Calculations on scandium aluminate (ScAlO3) (space group Pmc2_1) with HSE06 hybrid DFT yield a theoretical minimum direct energy gap of 5.505 eV.
Calculations on Sr2N2H (space group C2/c) with HSE06 hybrid DFT yield a DOS within ~0.4 eV of EF of 0.193 states/eV per atom.